Calculated properties

Task: estimate the r²SCAN with HSE06 band edges result for Cl on O's site in Pb2ZrTiO6 (R3m) (on the 9b site with 1 Ti + 1 Zr neighbours at a mean 2.05 Å, with chemical potentials relative to the elements of 0 eV for Cl and 0 eV for O) (remark: not converged with the cell's size; not checked against measurements).
Answer: E_f(q = +1, E_F = E_VBM) 0.16 eV and defect formation energy E^f for a mid-gap Fermi level 2.10 eV

Q: What does binary-encounter-Bethe (BEB) theory on Hartree-Fock orbitals with an ωB97M-V threshold give for gaseous AuMe(CO) (name: carbonyl(methyl)gold) (remark: not checked against measurements; Hartree-Fock's electronic state may differ from DFT's)?
A: The k_iz (Maxwellian, T_e = 2 eV) is 2.5e-16 m³/s, the k_iz (Maxwellian, T_e = 3 eV) is 2e-15 m³/s, the k_iz (Maxwellian, T_e = 5 eV) is 1.3e-14 m³/s and the k_iz (Maxwellian, T_e = 10 eV) is 7.2e-14 m³/s.

Q: What does DFT-r2SCAN give for an In atom (bonded to 6 O; 3.94 Å from the defect) at an O vacancy holding one H (charge +1; as H on metal; the missing O was bonded to 1 In and 3 Zn; nearest metals Zn at 1.7 Å, In at 2.2 Å, Zn at 2.4 Å, Zn at 2.5 Å and In at 3.3 Å) in amorphous In-Zn oxide (In:Zn = 1:1) (remark: such values missed their lab check, which had only other elements; a learned potential made the glass; the sign means little, as η is near 1)?
A: The QCC C_Q for In-115 is -118 MHz and the electric field gradient asymmetry parameter is 0.96.

Q: What does DFT-r2SCAN give for an O atom (bonded to 1 In, 1 Ga and 2 Zn; 3.49 Å from the defect) at interstitial H (charge -1; as H on metal; nearest metals Ga at 1.6 Å, In at 2.2 Å, Zn at 3.2 Å, Zn at 3.3 Å and Zn at 3.3 Å) in amorphous oxide with a metal composition of In:Ga:Zn = 3:1:2 (remark: such values missed their lab check; a learned potential made the glass; usually not the lowest form at this charge)?
A: The C_Q (e²qQ/h) of ¹⁷O is 2.83 MHz and the electric field gradient asymmetry parameter is 0.38.

Task: estimate the DFT-r2SCAN result for a Ga-for-Zn substitution (GaZn) in inverse spinel O4SnZn2 (P4_122, no. 91) (on the 4a site with 6 O neighbours at a mean 2.13 Å).
Answer: QTAIM charge of the Ga atom with the defect in the +1 charge state 1.98 e

Task: estimate the B2GP-PLYP-D3(BJ)//ωB97X-D3(BJ) result for the gas-phase electron-impact dissociative ionization RhF(NH2) + e⁻ → NH2⁺ + RhF + 2e⁻ (remark: not checked against measurements; a ground state's spin is unsure).
Answer: thermodynamic threshold (T = 0 K) 13.85 eV

Q: What does transition-state theory on rev-vdW-DF2//r²SCAN+rVV10 give for the reaction GeH4 → GeH3* + H* (opening one of the surface's Si-Ge bonds) on Si0.5Ge0.5(100)(2×1) at 1 ML H coverage (one H on each dimer atom) (1.22 nm² cell, gas at 10 Pa) (remark: this method missed its lab check on sticking probabilities; one random arrangement of the alloy; with estimated vibrations)?
A: The log10(net TOF / s⁻¹) at 150 °C, without competing reactions is -18.2, the log10(net TOF / s⁻¹) at 250 °C, without competing reactions is -14.2, the log10(net TOF / s⁻¹) at 350 °C, without competing reactions is -11.5 and the log10(net TOF / s⁻¹) at 450 °C, without competing reactions is -9.6.

Q: What does r²SCAN+rVV10 give for HF-treated TiO2 anatase (101) (bare before treatment, 7.8 HF/nm² adsorbed) (1.16 nm² cell) (remark: a rebuilt layer, which a real surface needn't reach; from a provisional projection)?
A: The ⟨ICOHP⟩ of intact Ti–O back bonds, before modification, surface Ti sites taking up 1 added F is -4.27 eV and the bond-averaged ICOHP for intact back bonds from surface Ti with 1 added F to neighboring O, after modification is -4.20 eV.

Task: estimate the DFT-HSE06 result for a H–N defect pair (H_i–N_O) in baddeleyite-type HfO2 (on the O site with 3 Hf neighbours at a mean 2.08 Å, net spin 1 μB at charge +1 and 0 μB at charge 0) (remark: one charge is never the lowest (negative U); such barriers missed their lab check, and real ones can be far lower).
Answer: classical barrier for electron capture at charge state +1 (configuration-coordinate diagram) 1.75 eV and Marcus barrier height for electron trapping at the defect with charge +1 2.14 eV

Task: estimate the ωB97M-V//ωB97X-D3(BJ) result for gaseous PH2(NCO) (name: (isocyanato)phosphine).
Answer: P 3p character of the vertically ionized orbital 45 %, N 2p character of the vertically ionized orbital 22 %, P 3s character of the vertically ionized orbital 12 %, O 2p character of the vertically ionized orbital 11 %, H 1s character of the vertically ionized orbital 6 % and r_rms of the orbital vacated on vertical ionisation 1.9 Å

Q: What does LAK on r²SCAN geometries give for a Zn atom (bonded to 4 O at 1.95 to 2.09 Å) in amorphous oxide with a metal composition of In:Ga:Zn = 5:1:6 (defect-free, quenched sample 1) (remark: such values missed their lab check; a learned potential made the glass)?
A: The ⁶⁷Zn quadrupolar coupling constant C_Q is 22.2 MHz.

Task: estimate the r²SCAN+rVV10 result for the band of the Si-H stretch of SiH bonded to two Cl and Si (one mode per cell) at the reacting site after the step SiH2Cl2(g) → SiHCl2* + H* (at the two atoms of one dimer (bare Si and bare Si)) on (2×1) reconstruction of clean Si(001) (2.4 nm² cell) (remark: not checked against measurements; this method's intensities are noisy on Si and Ge, and weak ones by twofold or more; the product may have lower forms).
Answer: IR intensity per cell with the field normal to the surface 0.1 km/mol